Calculated properties

## Ca2TiRuO6 (No. 123)
GGA-PBEsol results
density of states N(E) averaged over approximately EF ± 0.2 eV: 0.338 states/eV per atom